Simulation summary

With PBE0-D3(BJ)//ωB97X-D3(BJ), we obtain for Pt(CH3)I(CO)2 + HI → PtI2(CO)2 + CH4 (gas-phase protonolysis) (remark: the same calculation in ωB97M-V missed its lab check on activation energies) an activation enthalpy ΔH‡ at 298 K for the singlet pathway from isolated reactants of 74.7 kJ/mol. With r2SCAN-D4//ωB97X-D3(BJ), we obtain for gas-phase abstraction from AlH(CH3)2 by atomic fluorine to form AlH(CH2)(CH3) and HF (remark: the same calculation in ωB97M-V missed its lab check on activation energies; the saddle lies below the separated products) an enthalpic barrier at 298 K from infinitely separated reactants along the doublet reaction path of -210.4 kJ/mol. Calculations on MoCl4 + CH3SH → Mo(CH3S)Cl3 + HCl (gas-phase protonolysis) with PBE0-D3(BJ)//ωB97X-D3(BJ) (remark: the same calculation in ωB97M-V missed its lab check on activation energies; the saddle lies below the separated products) yield a 298 K activation enthalpy for the triplet channel measured from the separated-reactant asymptote of 5.8 kJ/mol. Calculations on In(CH3)F2 + HF → InF3 + CH4 (gas-phase protonolysis) with PBE0-D3(BJ)//ωB97X-D3(BJ) (remark: the same calculation in ωB97M-V missed its lab check on activation energies) yield an activation enthalpy ΔH‡ at 298 K for the singlet pathway from isolated reactants of 52.7 kJ/mol. Calculations on the gas-phase abstraction Rh(EtCp)(chd) + OH → Rh(cyclo[CH2CHCHCHCHCH])(EtCp) + H2O (chd: 1,3-cyclohexadiene) with r2SCAN-D4//ωB97X-D3(BJ) (remark: the same calculation in ωB97M-V missed its lab check on activation energies; part of the path wasn't followed, so the barrier may be higher) yield an enthalpic barrier at 298 K from infinitely separated reactants along the doublet reaction path of -97.7 kJ/mol. Calculations on HfCl2F2 + HF → HfClF3 + HCl (gas-phase protonolysis) with PBE0-D3(BJ)//ωB97X-D3(BJ) (remark: the same calculation in ωB97M-V missed its lab check on activation energies) yield an activation enthalpy ΔH‡ at 298 K for the singlet pathway from isolated reactants of -12.2 kJ/mol. Calculations on the gas-phase ligand exchange SiH(CH3)3 + SiH4 → SiH2(CH3)2 + SiH3CH3 with CCSD(T)//ωB97X-D3(BJ) (remark: not checked against measurements) yield an activation enthalpy ΔH‡ at 298 K for the singlet pathway from isolated reactants of 296.1 kJ/mol. Calculations on the protolytic cleavage of a ligand from ZrF4 by HN(CH3)2 yielding Zr(N(CH3)2)F3 and HF in the gas phase with PBE0-D3(BJ)//ωB97X-D3(BJ) (remark: the same calculation in ωB97M-V missed its lab check on activation energies; the saddle lies below the separated products) yield an activation enthalpy ΔH‡ at 298 K for the singlet pathway from isolated reactants of 73.6 kJ/mol. Calculations on the gas-phase oxidative addition CoCl2 + CH3CH2I → Co(C2H5)Cl2I with ωB97M-V//ωB97X-D3(BJ) (remark: this method missed its lab check on activation energies; backside and radical paths weren't searched) yield a transition-state enthalpy relative to the free reactants at 298 K for the quartet pathway of 95.8 kJ/mol. Calculations on the gas-phase abstraction Ti(N(CH3)2)2Cl2 + CH3 → Ti(CH3NCH2)(N(CH3)2)Cl2 + CH4 with r2SCAN-D4//ωB97X-D3(BJ) (remark: the same calculation in ωB97M-V missed its lab check on activation energies) yield an enthalpic barrier at 298 K from infinitely separated reactants along the doublet reaction path of 13.7 kJ/mol. With ωB97M-V//ωB97X-D3(BJ), we obtain for Zn(C2H5)(NH2) + NH3 → Zn(NH2)2 + C2H6 (gas-phase protonolysis) (remark: this method missed its lab check on activation energies) an activation enthalpy ΔH‡ at 298 K for the singlet pathway from isolated reactants of 107.0 kJ/mol. Calculations on gas-phase abstraction from CoH(PF3)4 by atomic chlorine to form Co(PF3)4 and HCl with ωB97M-V//ωB97X-D3(BJ) (ωB97X-V for some structures) (remark: this method missed its lab check on activation energies) yield an enthalpic barrier at 298 K from infinitely separated reactants along the doublet reaction path of -87.9 kJ/mol. With PBE0-D3(BJ)//ωB97X-D3(BJ), we obtain for the gas-phase abstraction Nb(CH3)3Cl2 + Cl → Nb(CH2)(CH3)2Cl2 + HCl (remark: the same calculation in ωB97M-V missed its lab check on activation energies; the saddle lies below the separated products) an enthalpic barrier at 298 K from infinitely separated reactants along the doublet reaction path of -35.8 kJ/mol. With CCSD(T)//ωB97X-D3(BJ), we obtain for the gas-phase insertion SiBr4 + SiF2 → SiBr3SiBrF2 (remark: the same calculation in ωB97M-V missed its lab check on activation energies; its basis overbinds saddles with such heavy atoms, so the barrier is probably too low) an activation enthalpy ΔH‡ at 298 K for the singlet pathway from isolated reactants of 66.1 kJ/mol. Calculations on the gas-phase oxidative addition MoHCp(CO)2 + CH4 → MoH2(CH3)Cp(CO)2 with PBE0-D3(BJ)//ωB97X-D3(BJ) (remark: the same calculation in ωB97M-V missed its lab check on activation energies) yield an activation enthalpy ΔH‡ at 298 K for the singlet pathway from isolated reactants of -0.7 kJ/mol. Calculations on the gas-phase protolysis TaH3Cp2 + CH3CH2OH → TaH2(CH3CH2O)Cp2 + H2 with r2SCAN-D4//ωB97X-D3(BJ) (remark: the same calculation in ωB97M-V missed its lab check on activation energies) yield an activation enthalpy ΔH‡ at 298 K for the singlet pathway from isolated reactants of 106.5 kJ/mol. Calculations on the bimolecular gas-phase exchange WH(O)Cl3 + AlH3 → WH2(O)Cl2 + AlH2Cl with CCSD(T)//ωB97X-D3(BJ) (ωB97X-V for some structures) (remark: not checked against measurements; its basis overbinds saddles with such heavy atoms, so the barrier is probably too low) yield an activation enthalpy ΔH‡ at 298 K for the singlet pathway from isolated reactants of -10.3 kJ/mol. Calculations on the gas-phase ligand exchange SiH3N(CH3)2 + Si(CH3)3(N(CH3)2) → SiH2(N(CH3)2)2 + SiH(CH3)3 with ωB97M-V//ωB97X-D3(BJ) (remark: not checked against measurements; part of the path wasn't followed, so the barrier may be higher) yield an activation enthalpy ΔH‡ at 298 K for the singlet pathway from isolated reactants of 100.5 kJ/mol. With ωB97M-V//ωB97X-D3(BJ), we obtain for the gas-phase oxidative addition Cu(acac) + NH3 → CuH(acac)(NH2) (acac: acetylacetonate) (remark: this method missed its lab check on activation energies) a 298 K activation enthalpy for the triplet channel measured from the separated-reactant asymptote of 256.2 kJ/mol. With r2SCAN-D4//ωB97X-D3(BJ), we obtain for the gas-phase protolysis Ni(CH2CHCH2)Cp + HBr → NiCpBr + CH3CHCH2 (remark: the same calculation in ωB97M-V missed its lab check on activation energies) a 298 K activation enthalpy for the triplet channel measured from the separated-reactant asymptote of 79.2 kJ/mol. Calculations on the bimolecular gas-phase exchange WOF4 + SiH(CH3)3 → WH(O)F3 + SiF(CH3)3 with PBE0-D3(BJ)//ωB97X-D3(BJ) (remark: not checked against measurements) yield an activation enthalpy ΔH‡ at 298 K for the singlet pathway from isolated reactants of 54.7 kJ/mol. With ωB97M-V//ωB97X-D3(BJ), we obtain for Ir(acac)(cod) + H2O2 → Ir(OOH)(cod) + Hacac (gas phase) (Hacac: acetylacetone (enol), acac: acetylacetonate, cod: 1,5-cyclooctadiene) (remark: this method missed its lab check on activation energies; the saddle lies below the separated products) an activation enthalpy ΔH‡ at 298 K for the singlet pathway from isolated reactants of 35.1 kJ/mol. Calculations on the gas-phase activation of HF by Rh(acac)(CO) to give the oxidative-addition product RhH(acac)F(CO) (acac: acetylacetonate) with PBE0-D3(BJ)//ωB97X-D3(BJ) (remark: the same calculation in ωB97M-V missed its lab check on activation energies) yield an activation enthalpy ΔH‡ at 298 K for the singlet pathway from isolated reactants of 13.6 kJ/mol. Calculations on SiHCl3 + CH3SH → SiHCl2SCH3 + HCl (gas-phase protonolysis) with PBE0-D3(BJ)//ωB97X-D3(BJ) (remark: the same calculation in ωB97M-V missed its lab check on activation energies) yield an activation enthalpy ΔH‡ at 298 K for the singlet pathway from isolated reactants of 91.8 kJ/mol.